DFT results

compound, space group, method, "(∂Eg/∂T)_V at T ≈ 300 K (fixed cell, r²SCAN phonons) [meV/K]"
PtCs2Te2S, "P-1, No. 2", r²SCAN, -0.750
full-Heusler AlTaFe2, -, r²SCAN, -0.191
Ba3(AsO4)2 (barium arsenate), "R-3m, No. 166", r²SCAN, -1.772
MgZn3O4, Pmn21, r²SCAN, -0.429